Computed values

With DFT-r2SCAN, we obtain for Cu_i in Hf8C4N in R-3m, #166 (remark: with one C atom pushed out of its site, with the framework broken) a binding energy for single-Cu insertion of -1.53 eV.

Calculations on Pd4Cu3Si in I4/mmm with DFT-r2SCAN yield a H adsorption energy (r2SCAN) of -0.44 eV, a S adsorption energy (r2SCAN) of -1.662 eV and a r2SCAN adsorption energy of H relative to that of S of 1.22 eV.

Calculations on Ag8Cd4TiSi3Te8Se8 in C2, #5 with G0W0 with spin-orbit coupling yield a calculated energy band gap of 1.50 eV.

With r2SCAN+rVV10, we obtain for Ge3Se4 in P212121, #19 a shear modulus G of 14 GPa and a Young's modulus of 33 GPa.

Calculations on the (001) surface of MoGe2 in Pnma with RPBE yield an E_surf of 1.36 J m-2.

Calculations on Y3PdGe3 in C2/m, #12 with DFT-r2SCAN yield a shear modulus G of 57 GPa and a Young's modulus of 143 GPa.

Calculations on CaAl2O4 in P21, #4 with HSE06 with spin-orbit coupling yield an E_g,dir − E_g (HSE06+SOC) of 0.10 eV and a HSE06 energy gap without minus with spin-orbit interaction of 0.00 eV.

With r2SCAN+rVV10, we obtain for Lu2In in P63/mmc a bulk modulus of 66 GPa.

Calculations on Zr6O2N(0001) in P-31m, #162 with DFT-r2SCAN yield a vacuum work function of 3.99 eV.

With DFT-PBEsol, we obtain for Al4SiO8 in C2/m, #12 a calculated minimum vertical gap between the valence and conduction bands of 4.63 eV. In the lab, Al4SiO8 (mullite, Pbam) shows a band gap of 7.7 eV (single crystal, 2:1-mullite).

With r2SCAN+rVV10, we obtain for SnC6P2H18Cl4(110) in P21/c, #14 an E_surf of 0.16 J m-2.

Calculations on Ca2PN3 in Cmce, #64 with a learned potential, harmonic, on a structure that the potential relaxed and DFT didn't yield a frequency of the softest zone-centre optic mode with a machine-learning interatomic potential (negative when imaginary) of 111 cm^-1, an ω_max(Γ) (MLIP, no LO-TO splitting) of 1141 cm^-1, a minimum phonon frequency over cell-doubling q-points with a machine-learned interatomic potential (negative values denote imaginary frequencies) of 64 cm^-1, a frequency of the most unstable phonon mode with a machine-learned interatomic potential (negative, or 0 if all modes are stable) of 0 cm^-1, a MLIP maximum phonon frequency of 1153 cm^-1 and a mean phonon frequency ⟨ω⟩ (MLIP) of 450 cm^-1.